Computed values

- H-covered Si(001)-2×1, reaction Si3H8(g) + H* → SiH3* + Si2H6(g) (exchange with a surface group; the molecule's Si atom gives one of its own H atoms to the leaving group, and takes the surface's) at a surface Si atom, 2.36 nm² cell: transition-state theory on r2SCAN+rVV10 (remark: not checked against measurements) log10 of the gas-surface reaction rate in s⁻¹ per free site at a reactant gas pressure of 1 Torr and 400 °C -10.2, log10 of the gas-surface reaction rate in s⁻¹ per free site at a reactant gas pressure of 1 Torr and 600 °C -7.6, log10 of the gas-surface reaction rate in s⁻¹ per free site at a reactant gas pressure of 1 Torr and 800 °C -5.9, log10 of the gas-surface reaction rate in s⁻¹ per free site at a reactant gas pressure of 1 Torr and 1000 °C -4.7, log k (base 10, s⁻¹) referenced to the adsorbed state, T = 400 °C -1.1, log k (base 10, s⁻¹) referenced to the adsorbed state, T = 600 °C 2.0
- SiO₂(101) (α-cristobalite, 4.9 F/nm²), etch step (*O)SiF3 + HCl(g) → *OH + SiClF3(g) (HCl breaking the last Si-O back bond; once the site has reacted with 2 HF), supercell cross-section 1.63 nm²: transition-state theory on rev-vdW-DF2//r2SCAN+rVV10 (remark: r2SCAN+rVV10 missed its lab check on barriers) log₁₀[r(1 Torr, 25 °C)/s⁻¹] for reaction from the gas phase (r per free site) -16.7, log₁₀[r(1 Torr, 250 °C)/s⁻¹] for reaction from the gas phase (r per free site) -8.8, log₁₀[r(1 Torr, 600 °C)/s⁻¹] for reaction from the gas phase (r per free site) -4.5, decadic logarithm of the barrier-crossing rate constant in s⁻¹ from the adsorbed state at 25 °C -11.0, decadic logarithm of the barrier-crossing rate constant in s⁻¹ from the adsorbed state at 250 °C -1.6